Calculated properties

amorphous ternary oxide containing indium and gallium in a mole ratio of 3 to 1, O atom (bonded to 4 In; 3.85 Å from the defect) at an O vacancy (charge +2; the missing O was bonded to 2 In and 2 Ga; nearest metals In at 2.2 Å, Ga at 2.4 Å, In at 2.5 Å, Ga at 2.6 Å and Ga at 3.4 Å) by r²SCAN (remark: not checked against measurements; a learned potential made the glass; includes a lasting rearrangement of the glass; without the cell's charged background, about 0.2 eV higher per unit of positive charge; with the core hole its sign may differ) → initial-state O 1s binding-energy shift (relative to its element's mean in the defect-free film) 0.04 eV, initial-state O 1s binding-energy shift (relative to the same atom without the defect) 0.03 eV
In-Ga-Zn oxide (amorphous, 1:3:6 metal atomic ratio), O vacancy holding one H (charge -1; with two electrons trapped on metals) by r²SCAN (remark: not checked against measurements; a learned potential made the glass; without the cell's charged background, about 0.2 eV higher per unit of positive charge; with the core hole its sign may differ; some sites may ionize in a larger cell; some sites aren't minima in HSE06; some sites include a lasting rearrangement of the glass; most sites are probably less stable than at charge +1) → initial-state O 1s binding-energy shift (averaged over the O within 4 Å of the defect, relative to the same atoms without it, mean over 12 sites) -0.05 eV, initial-state O 1s binding-energy shift (averaged over the O within 4 Å of the defect, relative to the same atoms without it, lowest of 12 sites) -0.17 eV, initial-state O 1s binding-energy shift (averaged over the O within 4 Å of the defect, relative to the same atoms without it, highest of 12 sites) 0.18 eV
amorphous InGaZnO4, O atom (bonded to 3 In and 1 Ga; 3.70 Å from the defect) at interstitial H (charge -1; as a hydroxyl; nearest metals Ga at 2.5 Å, Ga at 2.7 Å, In at 2.7 Å, Zn at 2.7 Å and Ga at 2.8 Å) by r²SCAN (remark: not checked against measurements; a learned potential made the glass; it may ionize in a larger cell; metals trap two of the electrons, and in HSE06 such forms are almost never as stable as charge +1; includes a lasting rearrangement of the glass; without the cell's charged background, about 0.2 eV higher per unit of positive charge; with the core hole its sign may differ) → initial-state O 1s binding-energy shift (relative to its element's mean in the defect-free film) 0.15 eV, initial-state O 1s binding-energy shift (relative to the same atom without the defect) -0.04 eV
amorphous ternary oxide containing indium and gallium in a mole ratio of 1 to 5, O atom (bonded to 1 In and 3 Ga; 2.78 Å from the defect) at an O vacancy (charge 0; the missing O was bonded to 1 In and 2 Ga; nearest metals In at 1.5 Å, Ga at 1.8 Å, Ga at 2.5 Å, Ga at 3.4 Å and Ga at 3.7 Å) by r²SCAN (remark: not checked against measurements; a learned potential made the glass; with the core hole its sign may differ) → initial-state O 1s binding-energy shift (relative to its element's mean in the defect-free film) -0.37 eV, initial-state O 1s binding-energy shift (relative to the same atom without the defect) -0.39 eV
In-Ga-Zn oxide (amorphous, 3:2:1 metal atomic ratio), O atom (bonded to 1 In, 1 Ga and 1 Zn; 2.43 Å from the defect) at an O vacancy holding one H (charge +1; as H on metal; the missing O was bonded to 2 In and 1 Zn; nearest metals In at 1.9 Å, Zn at 2.3 Å, In at 2.6 Å, Ga at 2.9 Å and Ga at 3.3 Å) by r²SCAN (remark: not checked against measurements; a learned potential made the glass; includes a lasting rearrangement of the glass; without the cell's charged background, about 0.2 eV higher per unit of positive charge; with the core hole its sign may differ) → initial-state O 1s binding-energy shift (relative to its element's mean in the defect-free film) -0.23 eV, initial-state O 1s binding-energy shift (relative to the same atom without the defect) 0.50 eV
In-Ga-Zn oxide (amorphous, 5:1:6 metal atomic ratio), O atom (bonded to 2 In and 3 Zn; to 2 In and 2 Zn without the defect; 3.98 Å from the defect) at an O vacancy holding two H (charge +2; as one H on metal and a hydroxyl; the missing O was bonded to 1 In and 3 Zn; nearest metals Zn at 1.8 Å, In at 2.0 Å, Zn at 2.4 Å, Zn at 2.4 Å and In at 3.6 Å) by r²SCAN (remark: not checked against measurements; a learned potential made the glass; includes a lasting rearrangement of the glass; without the cell's charged background, about 0.2 eV higher per unit of positive charge; with the core hole its sign may differ) → initial-state O 1s binding-energy shift (relative to its element's mean in the defect-free film) -0.13 eV, initial-state O 1s binding-energy shift (relative to the same atom without the defect) 0.15 eV
In-Ga-Zn oxide (amorphous, 2:1:1 metal atomic ratio), O atom (bonded to 2 Ga and 1 Zn; 3.49 Å from the defect) at an O vacancy (charge +2; the missing O was bonded to 2 In and 2 Ga; nearest metals In at 2.2 Å, In at 2.5 Å, Ga at 2.5 Å, Ga at 2.6 Å and In at 3.0 Å) by r²SCAN (remark: not checked against measurements; a learned potential made the glass; includes a lasting rearrangement of the glass; without the cell's charged background, about 0.2 eV higher per unit of positive charge; with the core hole its sign may differ) → initial-state O 1s binding-energy shift (relative to its element's mean in the defect-free film) 0.90 eV, initial-state O 1s binding-energy shift (relative to the same atom without the defect) 0.14 eV
In-Ga-Zn oxide (amorphous, 1:3:2 metal atomic ratio), O atom (bonded to 2 Ga and 1 Zn; 3.71 Å from the defect) at interstitial H (charge +1; as a hydroxyl; nearest metals Ga at 2.4 Å, In at 2.7 Å, In at 2.7 Å, Ga at 3.0 Å and Zn at 3.3 Å) by r²SCAN (remark: not checked against measurements; a learned potential made the glass; without the cell's charged background, about 0.2 eV higher per unit of positive charge; with the core hole its sign may differ) → initial-state O 1s binding-energy shift (relative to its element's mean in the defect-free film) 0.62 eV, initial-state O 1s binding-energy shift (relative to the same atom without the defect) 0.07 eV
In-Ga-Zn oxide (amorphous, 4:2:3 metal atomic ratio), O atom (bonded to 3 In; 2.60 Å from the defect) at an O vacancy holding two H (charge 0; as two H on metals; the missing O was bonded to 3 In; nearest metals In at 2.0 Å, In at 2.2 Å, In at 2.3 Å, Ga at 3.0 Å and Zn at 3.1 Å) by r²SCAN (remark: not checked against measurements; a learned potential made the glass; with the core hole its sign may differ) → initial-state O 1s binding-energy shift (relative to its element's mean in the defect-free film) -0.59 eV, initial-state O 1s binding-energy shift (relative to the same atom without the defect) 0.00 eV
In-Ga-Zn oxide (amorphous, 1:2:1 metal atomic ratio), O atom (bonded to 1 In and 2 Ga; 2.62 Å from the defect) at an O vacancy holding one H (charge +1; as H on metal; the missing O was bonded to 1 In, 2 Ga and 1 Zn; nearest metals Ga at 1.8 Å, In at 2.0 Å, Ga at 2.5 Å, Zn at 2.6 Å and Ga at 3.7 Å) by r²SCAN (remark: not checked against measurements; a learned potential made the glass; without the cell's charged background, about 0.2 eV higher per unit of positive charge; with the core hole its sign may differ) → initial-state O 1s binding-energy shift (relative to its element's mean in the defect-free film) 0.15 eV, initial-state O 1s binding-energy shift (relative to the same atom without the defect) 0.34 eV
Ga₂O₃ with an amorphous structure, O atom (bonded to 3 Ga; 2.74 Å from the defect) at interstitial H (charge +1; as a hydroxyl; nearest metals Ga at 2.4 Å, Ga at 2.6 Å, Ga at 2.6 Å, Ga at 3.1 Å and Ga at 3.4 Å) by r²SCAN (remark: not checked against measurements; a learned potential made the glass; includes a lasting rearrangement of the glass; without the cell's charged background, about 0.2 eV higher per unit of positive charge; with the core hole its sign may differ) → initial-state O 1s binding-energy shift (relative to its element's mean in the defect-free film) -0.02 eV, initial-state O 1s binding-energy shift (relative to the same atom without the defect) 0.13 eV
amorphous In-Ga oxide (In:Ga = 1:1), O atom (bonded to 1 In and 2 Ga; 3.02 Å from the defect) at an O vacancy (charge 0; the missing O was bonded to 2 In and 1 Ga; nearest metals Ga at 1.7 Å, In at 1.9 Å, In at 2.0 Å, Ga at 3.7 Å and In at 3.7 Å) by r²SCAN (remark: not checked against measurements; a learned potential made the glass; the structure isn't a minimum in HSE06; with the core hole its sign may differ) → initial-state O 1s binding-energy shift (relative to its element's mean in the defect-free film) 0.04 eV, initial-state O 1s binding-energy shift (relative to the same atom without the defect) -0.01 eV
In-Ga-Zn oxide (amorphous, 2:1:3 metal atomic ratio), O atom (bonded to 2 In and 1 Zn; 2.72 Å from the defect) at an O vacancy (charge +2; the missing O was bonded to 2 In and 1 Zn; nearest metals Zn at 2.1 Å, In at 2.2 Å, In at 2.3 Å, In at 3.3 Å and Zn at 3.5 Å) by r²SCAN (remark: not checked against measurements; a learned potential made the glass; without the cell's charged background, about 0.2 eV higher per unit of positive charge; with the core hole its sign may differ) → initial-state O 1s binding-energy shift (relative to its element's mean in the defect-free film) 0.15 eV, initial-state O 1s binding-energy shift (relative to the same atom without the defect) 0.49 eV
In-Ga-Zn oxide (amorphous, 1:4:1 metal atomic ratio), O atom (bonded to 1 In and 2 Ga; 3.10 Å from the defect) at an O vacancy (charge 0; the missing O was bonded to 3 Ga; nearest metals Ga at 1.5 Å, Ga at 1.7 Å, Ga at 2.3 Å, Ga at 3.1 Å and Zn at 3.1 Å) by r²SCAN (remark: not checked against measurements; a learned potential made the glass; with the core hole its sign may differ) → initial-state O 1s binding-energy shift (relative to its element's mean in the defect-free film) 0.17 eV, initial-state O 1s binding-energy shift (relative to the same atom without the defect) 0.18 eV
amorphous ternary oxide containing gallium and zinc in a mole ratio of 1 to 2, O atom (of a hydroxyl; neighbours Zn at 1.97 Å (which has 4 O), Zn at 2.01 Å (5 O), Zn at 2.05 Å (4 O); H at 0.980 Å; 0.98 Å from the defect) at interstitial H (charge +1; as a hydroxyl; nearest metals Zn at 2.3 Å, Zn at 2.4 Å, Ga at 2.5 Å, Zn at 2.5 Å and Zn at 2.6 Å) by r²SCAN (remark: not checked against measurements; a learned potential made the glass; without the cell's charged background, about 0.2 eV higher per unit of positive charge; with the core hole its sign may differ) → initial-state O 1s binding-energy shift (relative to its element's mean in the defect-free film) 1.16 eV, initial-state O 1s binding-energy shift (relative to the same atom without the defect) 1.81 eV
amorphous ternary oxide containing indium and zinc in a mole ratio of 5 to 1, O atom (bonded to 3 In and 1 Zn; 3.53 Å from the defect) at an O vacancy holding two H (charge 0; as two H on metals; the missing O was bonded to 4 In and 1 Zn; nearest metals Zn at 1.7 Å, In at 2.4 Å, In at 2.6 Å, In at 2.7 Å and In at 2.7 Å) by r²SCAN (remark: not checked against measurements; a learned potential made the glass; with the core hole its sign may differ) → initial-state O 1s binding-energy shift (relative to its element's mean in the defect-free film) 0.44 eV, initial-state O 1s binding-energy shift (relative to the same atom without the defect) 0.11 eV
In-Ga-Zn oxide (amorphous, 3:1:2 metal atomic ratio), O atom (bonded to 2 In, 1 Ga and 1 Zn; 2.58 Å from the defect) at an O vacancy (charge 0; the missing O was bonded to 2 In, 1 Ga and 1 Zn; nearest metals In at 1.5 Å, In at 1.7 Å, Ga at 2.3 Å, Zn at 2.9 Å and Ga at 3.4 Å) by r²SCAN (remark: not checked against measurements; a learned potential made the glass; includes a lasting rearrangement of the glass; with the core hole its sign may differ) → initial-state O 1s binding-energy shift (relative to its element's mean in the defect-free film) 0.51 eV, initial-state O 1s binding-energy shift (relative to the same atom without the defect) 0.17 eV
amorphous ternary oxide containing indium and zinc in a mole ratio of 1 to 3, O atom (bonded to 1 In and 3 Zn; 3.65 Å from the defect) at interstitial H (charge -1; as a hydroxyl; nearest metals Zn at 2.3 Å, Zn at 2.3 Å, Zn at 2.4 Å, Zn at 2.5 Å and Zn at 2.7 Å) by r²SCAN (remark: not checked against measurements; a learned potential made the glass; it may ionize in a larger cell; metals trap two of the electrons, and in HSE06 such forms are almost never as stable as charge +1; includes a lasting rearrangement of the glass; without the cell's charged background, about 0.2 eV higher per unit of positive charge; with the core hole its sign may differ) → initial-state O 1s binding-energy shift (relative to its element's mean in the defect-free film) 0.27 eV, initial-state O 1s binding-energy shift (relative to the same atom without the defect) 0.08 eV
amorphous In-Ga-Zn oxide (In:Ga:Zn = 1:1:4), O atom (bonded to 1 In and 3 Zn; 3.19 Å from the defect) at an O vacancy (charge 0; the missing O was bonded to 1 In, 1 Ga and 2 Zn; nearest metals Ga at 1.6 Å, Zn at 1.7 Å, In at 2.4 Å, Zn at 2.6 Å and Zn at 3.3 Å) by r²SCAN (remark: not checked against measurements; a learned potential made the glass; with the core hole its sign may differ) → initial-state O 1s binding-energy shift (relative to its element's mean in the defect-free film) 0.03 eV, initial-state O 1s binding-energy shift (relative to the same atom without the defect) 0.07 eV
In-Ga-Zn oxide (amorphous, 10:1:1 metal atomic ratio), O atom (bonded to 3 In; 3.36 Å from the defect) at an O vacancy (charge +2; the missing O was bonded to 2 In and 1 Zn; nearest metals In at 2.1 Å, Zn at 2.2 Å, In at 2.6 Å, In at 3.3 Å and In at 3.4 Å) by r²SCAN (remark: not checked against measurements; a learned potential made the glass; without the cell's charged background, about 0.2 eV higher per unit of positive charge; with the core hole its sign may differ) → initial-state O 1s binding-energy shift (relative to its element's mean in the defect-free film) -0.43 eV, initial-state O 1s binding-energy shift (relative to the same atom without the defect) 0.31 eV
amorphous ternary oxide containing indium and zinc in a mole ratio of 1 to 1, O atom (bonded to 2 In and 1 Zn; to 2 In and 2 Zn without the defect; 3.03 Å from the defect) at an O vacancy holding one H (charge +1; as H on metal; the missing O was bonded to 1 In and 3 Zn; nearest metals Zn at 1.9 Å, Zn at 2.0 Å, Zn at 2.2 Å, In at 2.4 Å and Zn at 3.0 Å) by r²SCAN (remark: not checked against measurements; a learned potential made the glass; without the cell's charged background, about 0.2 eV higher per unit of positive charge; with the core hole its sign may differ) → initial-state O 1s binding-energy shift (relative to its element's mean in the defect-free film) -0.26 eV, initial-state O 1s binding-energy shift (relative to the same atom without the defect) -0.36 eV
In-Ga-Zn oxide (amorphous, 5:1:3 metal atomic ratio), O atom (bonded to 4 In; 3.45 Å from the defect) at interstitial H (charge +1; as a hydroxyl; nearest metals Zn at 2.4 Å, In at 2.5 Å, In at 2.8 Å, In at 3.0 Å and In at 3.1 Å) by r²SCAN (remark: not checked against measurements; a learned potential made the glass; without the cell's charged background, about 0.2 eV higher per unit of positive charge; with the core hole its sign may differ) → initial-state O 1s binding-energy shift (relative to its element's mean in the defect-free film) -0.11 eV, initial-state O 1s binding-energy shift (relative to the same atom without the defect) 0.05 eV
amorphous ternary oxide containing gallium and zinc in a mole ratio of 2 to 1, O atom (bonded to 3 Ga; 3.95 Å from the defect) at interstitial H (charge -1; as a hydroxyl; nearest metals Zn at 2.6 Å, Zn at 2.6 Å, Zn at 2.6 Å, Zn at 2.7 Å and Zn at 2.7 Å) by r²SCAN (remark: not checked against measurements; a learned potential made the glass; metals trap two of the electrons, and in HSE06 such forms are almost never as stable as charge +1; includes a lasting rearrangement of the glass; without the cell's charged background, about 0.2 eV higher per unit of positive charge; with the core hole its sign may differ) → initial-state O 1s binding-energy shift (relative to its element's mean in the defect-free film) -0.49 eV, initial-state O 1s binding-energy shift (relative to the same atom without the defect) 0.14 eV
In-Ga-Zn oxide (amorphous, 3:1:1 metal atomic ratio), O atom (bonded to 1 In and 2 Ga; to 2 In and 2 Ga without the defect; 2.61 Å from the defect) at an O vacancy holding two H (charge +2; as one H on metal and a hydroxyl; the missing O was bonded to 1 In and 3 Zn; nearest metals In at 2.0 Å, Zn at 2.1 Å, Zn at 2.3 Å, Zn at 2.8 Å and Zn at 3.1 Å) by r²SCAN (remark: not checked against measurements; a learned potential made the glass; without the cell's charged background, about 0.2 eV higher per unit of positive charge; with the core hole its sign may differ) → initial-state O 1s binding-energy shift (relative to its element's mean in the defect-free film) 0.01 eV, initial-state O 1s binding-energy shift (relative to the same atom without the defect) 0.09 eV
In-Ga-Zn oxide (amorphous, 2:3:1 metal atomic ratio), O atom (bonded to 3 Ga; 3.93 Å from the defect) at interstitial H (charge -1; as a hydroxyl; nearest metals Zn at 2.5 Å, Ga at 2.5 Å, Ga at 2.6 Å, Ga at 2.8 Å and Ga at 3.2 Å) by r²SCAN (remark: not checked against measurements; a learned potential made the glass; metals trap two of the electrons, and in HSE06 such forms are almost never as stable as charge +1; without the cell's charged background, about 0.2 eV higher per unit of positive charge; with the core hole its sign may differ) → initial-state O 1s binding-energy shift (relative to its element's mean in the defect-free film) 0.44 eV, initial-state O 1s binding-energy shift (relative to the same atom without the defect) -0.21 eV
In-Ga-Zn oxide (amorphous, 2:2:1 metal atomic ratio), O atom (bonded to 2 In and 1 Zn; 2.57 Å from the defect) at interstitial H (charge -1; as a hydroxyl; nearest metals Zn at 2.4 Å, Zn at 2.5 Å, In at 2.8 Å, In at 2.9 Å and In at 2.9 Å) by r²SCAN (remark: not checked against measurements; a learned potential made the glass; metals trap two of the electrons, and in HSE06 such forms are almost never as stable as charge +1; includes a lasting rearrangement of the glass; without the cell's charged background, about 0.2 eV higher per unit of positive charge; with the core hole its sign may differ) → initial-state O 1s binding-energy shift (relative to its element's mean in the defect-free film) -0.52 eV, initial-state O 1s binding-energy shift (relative to the same atom without the defect) -0.17 eV
amorphous Ga-Zn oxide (Ga:Zn = 5:1), O atom (bonded to 2 Ga and 1 Zn; 3.13 Å from the defect) at interstitial H (charge -1; as a hydroxyl; nearest metals Ga at 2.5 Å, Ga at 2.6 Å, Ga at 2.6 Å, Ga at 2.7 Å and Ga at 2.8 Å) by r²SCAN (remark: not checked against measurements; a learned potential made the glass; metals trap two of the electrons, and in HSE06 such forms are almost never as stable as charge +1; without the cell's charged background, about 0.2 eV higher per unit of positive charge; with the core hole its sign may differ) → initial-state O 1s binding-energy shift (relative to its element's mean in the defect-free film) -0.08 eV, initial-state O 1s binding-energy shift (relative to the same atom without the defect) 0.21 eV
In-Ga-Zn oxide (amorphous, 4:1:1 metal atomic ratio), O atom (bonded to 4 In; 2.63 Å from the defect) at an O vacancy (charge +2; the missing O was bonded to 3 In and 1 Zn; nearest metals Zn at 2.1 Å, In at 2.4 Å, In at 2.7 Å, In at 2.8 Å and Ga at 3.2 Å) by r²SCAN (remark: not checked against measurements; a learned potential made the glass; includes a lasting rearrangement of the glass; without the cell's charged background, about 0.2 eV higher per unit of positive charge; with the core hole its sign may differ) → initial-state O 1s binding-energy shift (relative to its element's mean in the defect-free film) 0.18 eV, initial-state O 1s binding-energy shift (relative to the same atom without the defect) 0.14 eV
In-Ga-Zn oxide (amorphous, 2:1:2 metal atomic ratio), O atom (bonded to 1 In, 2 Ga and 1 Zn; to 2 Ga and 1 Zn without the defect; 3.50 Å from the defect) at an O vacancy (charge 0; the missing O was bonded to 1 In, 1 Ga and 1 Zn; nearest metals Zn at 1.7 Å, In at 1.8 Å, Ga at 2.4 Å, Zn at 2.9 Å and In at 3.2 Å) by r²SCAN (remark: not checked against measurements; a learned potential made the glass; with the core hole its sign may differ) → initial-state O 1s binding-energy shift (relative to its element's mean in the defect-free film) 0.49 eV, initial-state O 1s binding-energy shift (relative to the same atom without the defect) 0.38 eV
amorphous ternary oxide containing indium and zinc in a mole ratio of 2 to 1, O atom (of a hydroxyl; neighbours Zn at 2.04 Å (which has 4 O), In at 2.21 Å (6 O), In at 2.27 Å (5 O); H at 0.981 Å; 0.98 Å from the defect) at interstitial H (charge +1; as a hydroxyl; nearest metals Zn at 2.4 Å, Zn at 2.5 Å, In at 2.6 Å, In at 2.7 Å and In at 2.9 Å) by r²SCAN (remark: not checked against measurements; a learned potential made the glass; without the cell's charged background, about 0.2 eV higher per unit of positive charge; with the core hole its sign may differ) → initial-state O 1s binding-energy shift (relative to its element's mean in the defect-free film) 1.51 eV, initial-state O 1s binding-energy shift (relative to the same atom without the defect) 1.86 eV